DFT results

1. La4Pt2Au (I-42d): DFT (PBEsol) density 10.13 g/cm³, states at Fermi level 1.21 per eV per atom
2. BaAgH (Cmcm): r2SCAN+rVV10 formation energy -0.4 eV/atom
3. rhombohedral CsGeCl3 (R3m): G0W0 with the Wannier-Mott model (from r2SCAN) energy of the lowest direct exciton by G0W0 and the Bethe-Salpeter equation 3.23 eV
4. La2PtGeI2 (P3m1), temperature: 300: Boltzmann equation in PET-MAD, on a structure that the potential relaxed and DFT didn't mean lattice thermal conductivity at 300 K by the Boltzmann equation in a learned potential 2.21 W/(m K), lattice thermal conductivity in its best direction at 300 K by the Boltzmann equation in a learned potential 3.23 W/(m K), lattice thermal conductivity in its worst direction at 300 K by the Boltzmann equation in a learned potential 0.17 W/(m K), ratio of the best direction's lattice thermal conductivity to the worst's at 300 K by the Boltzmann equation in a learned potential 18.70, mean lattice thermal conductivity with one isotope of each element at 300 K by the Boltzmann equation in a learned potential 2.21 W/(m K), mean width of the phonons, as a share of their frequency, at 300 K by the Boltzmann equation in a learned potential 1.8 %
5. InBr3 (C2/m), gap: G0W0, wavelength: 230, thickness: 500: r2SCAN+rVV10 with independent particles and G0W0's gap, where absorption reaches 1 per μm (remark: by direct transitions alone, 0.13 eV above the indirect gap) photon energy at which absorption reaches 1 per μm 4.74 eV
6. CsAgF6 (R-3): r2SCAN+rVV10 density 4.44 g/cm³, energy above competing phases -39 meV/atom, cohesive energy 2.72 eV/atom
7. CdSn9Sb2O24 (P2): r2SCAN meta-GGA electron effective mass 0.22 m_e
8. CaY5As4 (P-3m1), compare: mixture: DFT (PBEsol) volume in PBEsol 27.19 Å³ per atom, formation energy in PBEsol -1.233 eV per atom
9. Na2Ba2Po2O (I4/mmm): r2SCAN meta-GGA formation energy -1.8 eV/atom
10. TlAuI2 (R-3m): r2SCAN+rVV10 density 7.71 g/cm³, cohesive energy 2.55 eV/atom
11. NaSnAs (P6_3mc): DFT (PBEsol) rise of pressure for each kelvin at fixed volume and 300 K by PBEsol 1.57 MPa/K, adiabatic warming under pressure at 300 K by PBEsol 11.5 K/GPa
12. BaCuZnP2 (I-4m2): DFT (PBEsol) volume 19 Å³/atom